Computed values

Calculations on CuPt6W in P4/mmm, no. 123 with r²SCAN yield a main component V_zz of the EFG tensor at W of -4.04 ×10²¹ V/m², an EFG asymmetry parameter η at the W site of 0.00, a main component V_zz of the EFG tensor at Cu of 0.35 ×10²¹ V/m², an EFG asymmetry parameter η at the Cu site of 0.00, an absolute value of the nuclear quadrupole coupling constant of copper of 1.85 MHz and a position of the highest-frequency peak in the copper NQR spectrum of 0.926 MHz.
Calculations on BaSr3Sn4O12 in Pm with r²SCAN yield a main component V_zz of the EFG tensor at Ba of -4.91 ×10²¹ V/m², an EFG asymmetry parameter η at the Ba site of 0.21, an absolute value of the nuclear quadrupole coupling constant of barium of 28.0 MHz and a position of the highest-frequency peak in the barium NQR spectrum of 14.1 MHz.
Calculations on Zn4Pt3RhLa2 in P-4m2, no. 115 with r²SCAN yield a main component V_zz of the EFG tensor at La of 0.57 ×10²¹ V/m², an EFG asymmetry parameter η at the La site of 0.96, an absolute value of the nuclear quadrupole coupling constant of lanthanum of 2.83 MHz, a position of the highest-frequency peak in the lanthanum NQR spectrum of 0.546 MHz, a main component V_zz of the EFG tensor at Rh of 9.35 ×10²¹ V/m² and an EFG asymmetry parameter η at the Rh site of 0.00.
Calculations on ZnCaO2 in Pnma, no. 62 with r²SCAN yield a main component V_zz of the EFG tensor at Ca of -0.97 ×10²¹ V/m², an EFG asymmetry parameter η at the Ca site of 0.84, an absolute value of the nuclear quadrupole coupling constant of calcium of 0.959 MHz, a position of the highest-frequency peak in the calcium NQR spectrum of 0.190 MHz, a main component V_zz of the EFG tensor at Zn of 6.01 ×10²¹ V/m² and an EFG asymmetry parameter η at the Zn site of 0.77.
Calculations on ThNaCsI6 in P-31c, no. 163 with r2SCAN+rVV10 yield a main component V_zz of the EFG tensor at I of 11.8 ×10²¹ V/m², an EFG asymmetry parameter η at the I site of 0.21, an absolute value of the nuclear quadrupole coupling constant of iodine of 197 MHz and a position of the highest-frequency peak in the iodine NQR spectrum of 58.6 MHz.
Calculations on Cu6Ba2P5 in I4/mmm, no. 139 with r²SCAN yield a main component V_zz of the EFG tensor at Ba of -2.82 ×10²¹ V/m², an EFG asymmetry parameter η at the Ba site of 0.00, an absolute value of the nuclear quadrupole coupling constant of barium of 16.1 MHz and a position of the highest-frequency peak in the barium NQR spectrum of 8.04 MHz.
Calculations on ScMgCuS3 in P21/m, no. 11 with r²SCAN yield a main component V_zz of the EFG tensor at Cu of 2.77 ×10²¹ V/m², an EFG asymmetry parameter η at the Cu site of 0.10, an absolute value of the nuclear quadrupole coupling constant of copper of 14.7 MHz, a position of the highest-frequency peak in the copper NQR spectrum of 7.37 MHz, a main component V_zz of the EFG tensor at Mg of 0.83 ×10²¹ V/m² and an EFG asymmetry parameter η at the Mg site of 0.60.
With r²SCAN, we obtain for Ga2Ir7La3 in R-3m, no. 166 a main component V_zz of the EFG tensor at Ga of -9.62 ×10²¹ V/m², an EFG asymmetry parameter η at the Ga site of 0.00, an absolute value of the nuclear quadrupole coupling constant of gallium of 39.8 MHz and a position of the highest-frequency peak in the gallium NQR spectrum of 19.9 MHz.